First-principles data

Formula & Space group & Case & Theory & Remark & Result \\
\hline
gas-phase ligand-exchange reaction TiBr4 + AlCl3 → TiBr3Cl + AlBrCl2 & - & - & CCSD(T)//ωB97X-D3(BJ) & not checked against measurements & reaction enthalpy ΔHr (298 K) 4.5 kJ/mol \\
Li-Cd-Pb compound Li2CdPb & F-43m & structure optimized with r2SCAN & PBEsol & the lattice has imaginary phonons at 295 K in one or more functionals & average Fermi velocity 9.05 ×10⁵ m/s \\
an extra Li atom in amorphous Y2Si2O7 & - & charge +1, mean over cells' lowest sites & r2SCAN & a learned potential made the glass & Bader effective charge of Li, positive for electron loss 0.91 e; total magnetic moment 0 μB \\
β-trisilicon tetranitride & - & carbon interstitial defect, charge -1, spin 1/2, about Cs symmetry, nucleus: C with 1 N at 1.47 Å and 3 Si at 1.84 to 1.85 Å, part of the defect, 1.47 Å from the atom with the most spin & HSE06 & - & A_iso(¹³C) -19.8 MHz; dipolar ¹³C hyperfine coupling constant T (A∥ = a_iso + 2T) -2.60 MHz; local spin population from Voronoi analysis 0.028 electrons; site-projected net spin of s character (PAW sphere) -0.003 electrons; p-projected spin magnetization within the atom's PAW sphere -0.002 electrons \\
Si22C22O33H66 model of organosilicate glass (SiCOH) with a methyl-to-silicon ratio of 1 & - & reaction Si-O + H2 → Si-H + H-O of one molecule with one Si-O bond, one site picked for a low-lying TS, d(Si–O) = 1.64 Å, ∠Si–O–Si = 137°, attacked Si bound to 2 O + 2 C, leaving O to 2 Si & transition-state theory on r²SCAN+rVV10 & not checked against measurements; the glass is a bond-switching model; no tunnelling or back reaction & log10 of the pre-exponential factor in s⁻¹ at 900 °C, including the zero-point contribution 10.6 \\
hydroxylated hexagonal La2O3(0001) at a coverage of 10.0 OH per nm² & - & reaction O-H* + Hf(NMe2)4 → O-Hf(NMe2)3* + HNMe2 (first ligand exchange), 1.20 nm² supercell & rev-vdW-DF2//r²SCAN+rVV10 & not checked against measurements & reactant adsorption energy (negative if bound) -1.44 eV; reaction energy after desorption of the gaseous product, relative to the separated reactants -1.23 eV; ΔE_rxn from the separated reactants to the separated products, at the most favourable site found -2.02 eV; pre-desorption reaction energy, from separated reactants to adsorbed products -1.70 eV; ΔE_des of the gaseous product 0.47 eV \\
isolated neutral V–Ba atom pair & - & lowest state found, E(AB) − E(A) − E(B) & scalar-relativistic MP2 & not checked against measurements & potential energy of interaction with the atoms 0.4 Å apart 3847.3 eV; potential energy of interaction with the atoms 0.45 Å apart 2782.6 eV; potential energy of interaction with the atoms 0.5 Å apart 2014.2 eV; potential energy of interaction with the atoms 0.6 Å apart 1091.2 eV; potential energy of interaction with the atoms 0.7 Å apart 640.7 eV; potential energy of interaction with the atoms 0.8 Å apart 402.4 eV \\
PdP3 (palladium triphosphide) & Im-3 & structure optimized with r2SCAN & PBEsol + Boltzmann transport with a constant mean free path & the same calculation in r2SCAN missed its lab check & ordinary low-field Hall coefficient RH at 295 K (negative for electrons) 3.78 ×10⁻¹⁰ m³/C \\
Hf_i (intralayer) in free-standing monolayer 1T-HfS2 & - & - & r²SCAN+rVV10 & a carrier spreads over the cell; the same atoms are lower as another defect; such values missed their lab check & (+/0) defect level above the top of the valence band 1.42 eV; (+/0) defect level below the bottom of the conduction band 0.21 eV; CTL (+1/0) w.r.t. vacuum -5.29 eV \\
monoclinic HfO2 & P21/c & interstitial H next to interstitial O, charge +1, on the O site with 3 Hf at 2.04 to 2.14 Å, atom: O with 1 H at 0.98 Å, 3 Hf at 2.19 to 2.30 Å and 2 O at 2.51 to 2.53 Å, 1.0 Å from the defect & r2SCAN & - & QTAIM atomic charge of O in the ground state -1.33 e; Δq_Bader(O) relative to the pristine bulk -0.04 e \\
single Cr atom on freestanding 1T-ZrS2 monolayer with one S vacancy in the top S layer & - & adatom arriving from the upper side, at its relaxed position & r²SCAN+rVV10 & this method missed its lab check & z coordinate relative to the sheet's mid-plane 2.28 Å \\
clean TiN(100) surface & - & reaction BuSH → SBu* + H* (by S-H scission, with the H going to the surface's N; BuSH = butanethiol), surface cell area 1.16 nm² & r²SCAN+rVV10 & this method missed its lab check on barriers & surface reaction barrier starting from the adsorbed state 0.28 eV; ΔE‡ relative to the separated reactants -0.78 eV \\
Σ33 [1-10] symmetrical tilt boundary on the (554) plane in b.c.c. tungsten & - & - & PBEsol & not checked against measurements & work of separation 5.23 J/m² \\
IrTe2 (iridium ditelluride) & C2 & r²SCAN meta-GGA geometry, axes labelled c, a, b from longest to shortest & LAK + Boltzmann transport with a constant relaxation time & the same calculation in r2SCAN missed its lab check on Hall coefficients for a constant mean free path; without dispersion, so weakly bound layers or chains may lie too far apart; the mean Hall coefficient's sign depends on the scattering that is assumed; so anisotropic that a polycrystal's value can lie far from the mean & low-field ordinary Hall constant at 295 K, averaged over field directions (positive if hole-like) -5.90 ×10⁻¹⁰ m³/C \\
tetragonal P42/nmc ZrO2 with Y and Mo substituting 12.5% and 6.25% of the cations, respectively & - & no applied stress, one SQS realization with cell contents Zr26Y4Mo2O64 & HSE06 on r²SCAN+rVV10 geometries & the same calculation in r2SCAN+rVV10 missed its lab check & energy above the polar orthorhombic phase (Pca2_1) -29.5 meV per formula unit \\
Σ7 (111) twist grain boundary in fcc Rh & - & - & LAK + Landauer transport & the same calculation in r2SCAN missed its lab check & areal resistance 0.258 fΩ m²; mean electron reflection probability 36.6 %; Landauer–Büttiker conductance per unit area 1.417 ×10¹⁵ S/m² \\
adsorbed NH on Si-terminated NiSi2(111) & - & - & rev-vdW-DF2 & - & shortest N-Si distance (adsorbate N, surface Si) 1.89 Å; shortest N-Ni distance (adsorbate N, surface Ni) 2.08 Å; N–H bond length in the adsorbate 1.03 Å \\
isolated neutral F–Br atom pair & - & lowest electronic state identified & scalar-relativistic r²SCAN & - & highest occupied orbital eigenvalue εH at 0.15 Å -4.18 eV; highest occupied orbital eigenvalue εH at 0.2 Å -4.07 eV; highest occupied orbital eigenvalue εH at 0.25 Å -3.61 eV; highest occupied orbital eigenvalue εH at 0.3 Å -4.06 eV; highest occupied orbital eigenvalue εH at 0.35 Å -5.02 eV; highest occupied orbital eigenvalue εH at 0.4 Å -5.38 eV \\
gaseous WF5(NCO)⁺ & - & doublet, cation of: pentafluoro(isocyanato)tungsten & ωB97X-D3(BJ) & - & ZPVE 0.670 eV \\
the gas-phase reaction AlBrCl2 → AlCl2 + Br & - & - & optB88-vdW//PBE0-D3(BJ) & not checked against measurements & heat of reaction, ΔH, at 298 K 389.6 kJ/mol \\
clean anatase TiO2(101) & - & reacted hexafluoroacetylacetone (enol) (split into C5HF6O2 (on Ti) and H (on O)), areal coverage of 0.86 per square nanometer & r²SCAN on r²SCAN+rVV10 geometries & other products may be lower & ΔVL on adsorption with respect to the adsorbate-free substrate -0.06 eV \\
CH3CH2CH2CH3 adsorbate on Ir(211) & - & - & r²SCAN+rVV10//rev-vdW-DF2 & the same calculation in rev-vdW-DF2 missed its lab check & chemisorption or physisorption energy (negative if bound) -0.85 eV; E_f (vs. CH4(g), H2(g)) 1.36 eV \\
diamond cubic elemental silicon & - & substitutional arsenic dopant, defect charge +1, concentration 1e20 cm⁻³, carrier-phonon scattering not included & HSE06 (partly with r²SCAN force constants) + T-matrix and Boltzmann transport & the same calculation in r2SCAN missed its lab check on dopants that give free carriers & lattice thermal conductivity κL at 300 K in the mass-only approximation for defect scattering 108 W/mK; κ_lat at 300 K with the defect modeled as a pure force-constant perturbation 167 W/mK \\
amorphous SiO2 with 4.1 OH groups per square nanometer & - & reaction O-H* + Si(nPr)Cl3 → O-SiCl3* + C3H8 (first ligand exchange), 1.45 nm² supercell & r²SCAN+rVV10 & one patch of a glass that a learned potential made & new Si-O bond length in the product 1.60 Å \\
bare Mo(110) & - & reaction [C4H10O3P]* + Mo(PhEt)2 → [C4H10O3P]Mo(PhEt)* + PhEt (Mo(PhEt)2 = bis(ethylbenzene)molybdenum) at a full inhibitor layer of butylphosphonic acid (bound by BuPO3H2 → PC4H10O3* + ½ H2; 5.9 per nm²), 1.54 nm² cell & rev-vdW-DF2//r²SCAN+rVV10 & not checked against measurements; a structure isn't fully relaxed; from a constrained structure, not a true saddle & ΔE‡ relative to the separated reactants 7.24 eV; surface reaction barrier starting from the adsorbed state 7.67 eV \\
non-crystalline In–Ga–Zn oxide with [In]:[Ga]:[Zn] = 1:2:1 & - & O atom (bonded to 2 In and 1 Ga at 1.89 to 2.17 Å), quenched sample no. 2, free of defects & r2SCAN & such values missed their lab check; a learned potential made the glass & electric quadrupole coupling constant C_Q of the O-17 nucleus 3.95 MHz; quadrupole asymmetry parameter η 0.48 \\
conversion of HF and Ge(OH)3(OGeF3) to GeF4 and Ge(OH)4 in an aqueous medium & - & undissociated species, c = 1 mol/L, pure H2O as implicit solvent only & LC-ωPBE-D3(BJ)/SMD//B3LYP-D4 & checked against only a few measurements; the continuum hydrates HF too weakly & free energy of reaction ΔGr (T = 25 °C) -5.6 kJ/mol \\
gas-phase dissociative electron attachment e⁻ + iPr → CH3CH⁻ + CH3 & - & parent molecule: isopropyl radical & B2GP-PLYP-D3(BJ)//ωB97X-D3(BJ) & not checked against measurements & minimum energy thermochemically required for the reaction at 0 K 3.86 eV \\
γ-brass Rh2Zn11 & - & - & rev-vdW-DF2 & - & highest phonon wavenumber, LO-TO splitting not included 237 1/cm; zero-point vibrational energy (ZPVE) 0.025 eV/atom; S_vib at 298 K per mole of formula units 502.2 J/(mol K) \\
CH2CHCHC(a) → CHCHCHC(a) + H(a) on the Si-terminated (111) face of CoSi2 & - & - & rev-vdW-DF2 & not checked against measurements & energy of reaction with all species adsorbed separately -0.10 eV \\
clean Si(001)-2×1, strained by −3.0% in its plane & - & reaction N (adatom) + Si (top layer) → N (top layer) + Si (adatom) (an adatom's exchange into the top layer), 2.22 nm² cell & transition-state theory on r²SCAN+rVV10 & not checked against measurements & log10 k (k in s⁻¹) at 400 °C 5.5; log10 k (k in s⁻¹) at 600 °C 7.2; log10 k (k in s⁻¹) at 800 °C 8.3; log10 k (k in s⁻¹) at 1000 °C 9.0 \\
Si dangling bond (backed by two N and one O) with added NH2 near the interface of Si4O5N2 on Si(001) & - & depth in a-Si4O5N2 = 1.9 Å, relative to interface 1 & r2SCAN & one site in one model; the site was built around H, so may be tight; a lower structure may be missing; not checked against measurements & passivation reaction energy (negative if exothermic) exchanging atoms with N2 molecules and H2 molecules (Fermi level at mid-gap of Si) -2.81 eV; defect passivation energy with NH3 as the reactant and 1/2 H2 as the byproduct (Fermi energy at the center of the silicon bandgap, negative if exothermic) -1.82 eV \\